Q: What does r²SCAN+rVV10 give for polar Pca2₁ Hf<sub>0.5</sub>Zr<sub>0.5</sub>O<sub>2</sub> containing Ca on 3.12% of cation sites together with compensating O-site vacancies on 1.56% of O sites ((001) film, 0% biaxial strain, Zr<sub>16</sub>Hf<sub>15</sub>CaO<sub>63</sub> SQS cell, single domain, axis 1 = long axis, axis 3 ∥ P (fluorite reference)) (remark: not checked against measurements)?
A: The effective piezoelectric coefficient d<sub>33</sub>,f of a clamped film along the film normal is -3.59 pm/V.

Q: What does HSE06 give for polar o-ZrO<sub>2</sub> with 12.5% of the cations replaced by Ti (fully relaxed (zero stress), one Zr<sub>28</sub>Ti<sub>4</sub>O<sub>64</sub> SQS realization, single ferroelectric domain, Voigt axes 1 ∥ long lattice vector and 3 ∥ P counted from fluorite) (remark: not checked against measurements)?
A: The clamped-film piezoelectric coefficient d33,f along c is -9.13 pm/V.

Q: What does LDA give for polar orthorhombic (Pca21) HfO2 with Ca on 6.25% of the cation sites and compensating vacancies on 3.12% of the O sites ((001) film at 0% biaxial strain, one quasi-random Hf30Ca2O62 cell, single domain, axis 1 the long one and 3 along the polarization as counted from fluorite) (remark: not checked against measurements)?
A: The effective piezoelectric coefficient d<sub>33</sub>,f of a clamped film along the film normal is -3.23 pm/V.

Q: What does r²SCAN+rVV10 give for wurtzite-type AlN with lanthanum substituted on 16.7% of the cation sites ((0001) film, 0% biaxial strain, one Al<sub>40</sub>La<sub>8</sub>N<sub>48</sub> SQS, single-domain) (remark: this method missed its lab check)?
A: The effective piezoelectric coefficient d<sub>33</sub>,f of a clamped film along the film normal is 3.78 pm/V.

Task: estimate the LDA result for polar orthorhombic (Pca21) ZrO2 ((111) film at 0% biaxial strain, single domain, axis 1 the long one and 3 along the polarization as counted from fluorite) (remark: not checked against measurements).
Answer: effective piezoelectric coefficient d<sub>33</sub>,f of a clamped film along the film normal -1.89 pm/V

Task: estimate the r2SCAN result for Mg and Zr co-doped wurtzite AlN (16.7% and 16.7% of cation sites, respectively) ((0001) film, 0% biaxial strain, one Al<sub>32</sub>Mg<sub>8</sub>Zr<sub>8</sub>N<sub>48</sub> SQS, single-domain) (remark: the same calculation in r2SCAN+rVV10 missed its lab check).
Answer: effective piezoelectric coefficient d<sub>33</sub>,f of a clamped film along the film normal 9.78 pm/V

Q: What does r2SCAN give for wurtzite Al0.75Sc0.25N with O on 6.25% of the anion sites and compensating vacancies on 2.08% of the cation sites ((0001) film at -3% biaxial strain, one quasi-random Al35Sc12N45O3 cell, single domain) (remark: the same calculation in r2SCAN+rVV10 missed its lab check)?
A: The effective piezoelectric coefficient d<sub>33</sub>,f of a clamped film along the film normal is 3.93 pm/V.

Task: estimate the PBEsol result for ferroelectric orthorhombic (Pca2_1) Hf<sub>0.5</sub>Zr<sub>0.5</sub>O<sub>2</sub> with 3.12% uncompensated oxygen vacancies (per O site) ((001) film, 0% biaxial strain, Hf<sub>16</sub>Zr<sub>16</sub>O<sub>62</sub> SQS cell, single domain, axis 1 = long axis, axis 3 ∥ P (fluorite reference)) (remark: not checked against measurements).
Answer: effective piezoelectric coefficient d<sub>33</sub>,f of a clamped film along the film normal -5.19 pm/V

Q: What does r2SCAN give for polar orthorhombic (Pca21) ZrO2 with Sr on 6.25% of the cation sites and compensating vacancies on 3.12% of the O sites ((111) film at 0% biaxial strain, one quasi-random Zr30Sr2O62 cell, single domain, axis 1 the long one and 3 along the polarization as counted from fluorite) (remark: not checked against measurements)?
A: The effective piezoelectric coefficient d<sub>33</sub>,f of a clamped film along the film normal is -4.49 pm/V.

Task: estimate the PBEsol result for polar orthorhombic (Pca21) Hf0.5Zr0.5O2 with Dy on 18.8% of the cation sites and compensating vacancies on 4.69% of the O sites (stress-free, one quasi-random Hf13Zr13Dy6O61 cell, single domain, axis 1 the long one and 3 along the polarization as counted from fluorite) (remark: not checked against measurements; the polar phase is strongly distorted; a more distorted form of the stress-free polar phase is lower; functionals disagree widely).
Answer: clamped-film piezoelectric coefficient d33,f along c -0.72 pm/V

Task: estimate the r²SCAN+rVV10 result for polar Pca2₁ ZrO<sub>2</sub> containing Be on 3.12% of cation sites together with compensating O-site vacancies on 1.56% of O sites ((111) film, +2% biaxial strain, Zr<sub>31</sub>BeO<sub>63</sub> SQS cell, single domain, axis 1 = long axis, axis 3 ∥ P (fluorite reference)) (remark: not checked against measurements).
Answer: effective piezoelectric coefficient d<sub>33</sub>,f of a clamped film along the film normal 1.17 pm/V

Q: What does r²SCAN+rVV10 give for wurtzite GaN ((0001) film at +1% biaxial strain, single domain) (remark: not checked against measurements)?
A: The effective piezoelectric coefficient d<sub>33</sub>,f of a clamped film along the film normal is 2.36 pm/V.

Task: estimate the r²SCAN+rVV10 result for polar Pca2₁ ZrO<sub>2</sub> containing Ca on 3.12% of cation sites together with compensating O-site vacancies on 1.56% of O sites ((111) film, 0% biaxial strain, Zr<sub>31</sub>CaO<sub>63</sub> SQS cell, single domain, axis 1 = long axis, axis 3 ∥ P (fluorite reference)) (remark: not checked against measurements).
Answer: effective piezoelectric coefficient d<sub>33</sub>,f of a clamped film along the film normal -2.34 pm/V

Q: What does r²SCAN+rVV10 give for wurtzite-type Al<sub>0.75</sub>Sc<sub>0.25</sub>N with gallium substituted on 16.7% of the cation sites ((0001) film, -3% biaxial strain, one Al<sub>28</sub>Sc<sub>12</sub>Ga<sub>8</sub>N<sub>48</sub> SQS, single-domain) (remark: this method missed its lab check)?
A: The effective piezoelectric coefficient d<sub>33</sub>,f of a clamped film along the film normal is 3.55 pm/V.

Task: estimate the PBEsol result for polar Pca2₁ HfO<sub>2</sub> containing La on 6.25% of cation sites together with compensating O-site vacancies on 1.56% of O sites ((111) film, 0% biaxial strain, Hf<sub>30</sub>La<sub>2</sub>O<sub>63</sub> SQS cell, single domain, axis 1 = long axis, axis 3 ∥ P (fluorite reference)) (remark: not checked against measurements).
Answer: effective piezoelectric coefficient d<sub>33</sub>,f of a clamped film along the film normal -2.90 pm/V

Task: estimate the r²SCAN+rVV10 result for polar Pca2₁ Hf<sub>0.5</sub>Zr<sub>0.5</sub>O<sub>2</sub> containing Sc on 6.25% of cation sites together with compensating O-site vacancies on 1.56% of O sites ((001) film, +1% biaxial strain, Hf<sub>15</sub>Zr<sub>15</sub>Sc<sub>2</sub>O<sub>63</sub> SQS cell, single domain, axis 1 = long axis, axis 3 ∥ P (fluorite reference)) (remark: not checked against measurements).
Answer: effective piezoelectric coefficient d<sub>33</sub>,f of a clamped film along the film normal -4.31 pm/V

Q: What does LDA give for polar Pca2₁ ZrO<sub>2</sub> containing In on 6.25% of cation sites together with compensating O-site vacancies on 1.56% of O sites ((111) film, +2% biaxial strain, Zr<sub>30</sub>In<sub>2</sub>O<sub>63</sub> SQS cell, single domain, axis 1 = long axis, axis 3 ∥ P (fluorite reference)) (remark: not checked against measurements)?
A: The effective piezoelectric coefficient d<sub>33</sub>,f of a clamped film along the film normal is 0.87 pm/V.

Q: What does r2SCAN give for polar orthorhombic (Pca21) ZrO2 with Er on 6.25% of the cation sites and compensating vacancies on 1.56% of the O sites ((001) film at 0% biaxial strain, one quasi-random Zr30Er2O63 cell, single domain, axis 1 the long one and 3 along the polarization as counted from fluorite) (remark: not checked against measurements)?
A: The effective piezoelectric coefficient d<sub>33</sub>,f of a clamped film along the film normal is -3.44 pm/V.

Q: What does PBEsol give for Zn and Si co-doped wurtzite AlN (8.33% and 8.33% of cation sites, respectively) ((0001) film, -1% biaxial strain, one Al<sub>40</sub>Zn<sub>4</sub>Si<sub>4</sub>N<sub>48</sub> SQS, single-domain) (remark: the same calculation in r2SCAN+rVV10 missed its lab check)?
A: The effective piezoelectric coefficient d<sub>33</sub>,f of a clamped film along the film normal is 3.41 pm/V.

Q: What does r²SCAN+rVV10 give for polar orthorhombic (Pca21) HfO2 with Gd on 6.25% of the cation sites and compensating vacancies on 1.56% of the O sites ((111) film at +3% biaxial strain, one quasi-random Hf30Gd2O63 cell, single domain, axis 1 the long one and 3 along the polarization as counted from fluorite) (remark: not checked against measurements; functionals disagree widely)?
A: The effective piezoelectric coefficient d<sub>33</sub>,f of a clamped film along the film normal is 0.42 pm/V.

Q: What does r²SCAN+rVV10 give for wurtzite AlN with Zn on 16.7% of the cation sites and Si on 16.7% of the cation sites ((0001) film at 0% biaxial strain, one quasi-random Al32Zn8Si8N48 cell, single domain) (remark: this method missed its lab check)?
A: The effective piezoelectric coefficient d<sub>33</sub>,f of a clamped film along the film normal is 3.07 pm/V.

Q: What does PBEsol give for Zn and Zr co-doped wurtzite AlN (16.7% and 16.7% of cation sites, respectively) ((0001) film, +3% biaxial strain, one Al<sub>32</sub>Zn<sub>8</sub>Zr<sub>8</sub>N<sub>48</sub> SQS, single-domain) (remark: the same calculation in r2SCAN+rVV10 missed its lab check)?
A: The effective piezoelectric coefficient d<sub>33</sub>,f of a clamped film along the film normal is 17.14 pm/V.

Q: What does r2SCAN give for wurtzite Al0.67Sc0.33N with Ga on 16.7% of the cation sites ((0001) film at +1% biaxial strain, one quasi-random Al24Sc16Ga8N48 cell, single domain) (remark: the same calculation in r2SCAN+rVV10 missed its lab check)?
A: The effective piezoelectric coefficient d<sub>33</sub>,f of a clamped film along the film normal is 13.19 pm/V.

Task: estimate the LDA result for wurtzite-type AlN with yttrium substituted on 16.7% of the cation sites ((0001) film, -3% biaxial strain, one Al<sub>40</sub>Y<sub>8</sub>N<sub>48</sub> SQS, single-domain) (remark: the same calculation in r2SCAN+rVV10 missed its lab check).
Answer: effective piezoelectric coefficient d<sub>33</sub>,f of a clamped film along the film normal 3.70 pm/V

Q: What does PBEsol give for Al,W-codoped polar orthorhombic ZrO<sub>2</sub> (Pca2₁) with 6.25% Al and 3.12% W on the cation sites (fully relaxed (zero stress), one Zr<sub>29</sub>Al<sub>2</sub>WO<sub>64</sub> SQS realization, single ferroelectric domain, Voigt axes 1 ∥ long lattice vector and 3 ∥ P counted from fluorite) (remark: not checked against measurements)?
A: The clamped-film piezoelectric coefficient d33,f along c is -6.61 pm/V.

Q: What does PBEsol give for polar Pca2₁ Hf<sub>0.5</sub>Zr<sub>0.5</sub>O<sub>2</sub> containing Al on 6.25% of cation sites together with compensating O-site vacancies on 1.56% of O sites ((111) film, -1% biaxial strain, Hf<sub>15</sub>Zr<sub>15</sub>Al<sub>2</sub>O<sub>63</sub> SQS cell, single domain, axis 1 = long axis, axis 3 ∥ P (fluorite reference)) (remark: not checked against measurements)?
A: The effective piezoelectric coefficient d<sub>33</sub>,f of a clamped film along the film normal is -6.61 pm/V.

Q: What does PBEsol give for polar Pca2₁ HfO<sub>2</sub> containing Er on 6.25% of cation sites together with compensating O-site vacancies on 1.56% of O sites ((001) film, 0% biaxial strain, Hf<sub>30</sub>Er<sub>2</sub>O<sub>63</sub> SQS cell, single domain, axis 1 = long axis, axis 3 ∥ P (fluorite reference)) (remark: not checked against measurements)?
A: The effective piezoelectric coefficient d<sub>33</sub>,f of a clamped film along the film normal is -3.30 pm/V.

Task: estimate the r2SCAN result for wurtzite-type GaN with lanthanum substituted on 16.7% of the cation sites ((0001) film, -2% biaxial strain, one Ga<sub>40</sub>La<sub>8</sub>N<sub>48</sub> SQS, single-domain) (remark: the same calculation in r2SCAN+rVV10 missed its lab check).
Answer: effective piezoelectric coefficient d<sub>33</sub>,f of a clamped film along the film normal 1.84 pm/V

Task: estimate the r²SCAN+rVV10 result for Ca and Si co-doped wurtzite AlN (16.7% and 16.7% of cation sites, respectively) ((0001) film, -1% biaxial strain, one Al<sub>32</sub>Ca<sub>8</sub>Si<sub>8</sub>N<sub>48</sub> SQS, single-domain) (remark: this method missed its lab check; functionals disagree widely).
Answer: effective piezoelectric coefficient d<sub>33</sub>,f of a clamped film along the film normal 2.67 pm/V

Task: estimate the r²SCAN+rVV10 result for polar o-ZrO<sub>2</sub> with 6.25% of the cations replaced by Ti ((001) film, -1% biaxial strain, Zr<sub>30</sub>Ti<sub>2</sub>O<sub>64</sub> SQS cell, single domain, axis 1 = long axis, axis 3 ∥ P (fluorite reference)) (remark: not checked against measurements).
Answer: effective piezoelectric coefficient d<sub>33</sub>,f of a clamped film along the film normal -4.02 pm/V

Q: What does LDA give for wurtzite-type AlN with boron substituted on 4.17% of the cation sites ((0001) film, 0% biaxial strain, one Al<sub>46</sub>B<sub>2</sub>N<sub>48</sub> SQS, single-domain) (remark: the same calculation in r2SCAN+rVV10 missed its lab check)?
A: The effective piezoelectric coefficient d<sub>33</sub>,f of a clamped film along the film normal is 4.27 pm/V.

Task: estimate the r2SCAN result for polar Pca2₁ ZrO<sub>2</sub> containing Sc on 6.25% of cation sites together with compensating O-site vacancies on 1.56% of O sites ((111) film, 0% biaxial strain, Zr<sub>30</sub>Sc<sub>2</sub>O<sub>63</sub> SQS cell, single domain, axis 1 = long axis, axis 3 ∥ P (fluorite reference)) (remark: not checked against measurements).
Answer: effective piezoelectric coefficient d<sub>33</sub>,f of a clamped film along the film normal -1.57 pm/V